Crystal; Space group; Method; Calculated Eg [eV]
B1 C1 Ga1; P-6m2, no. 187; DFT-PBEsol; 0.00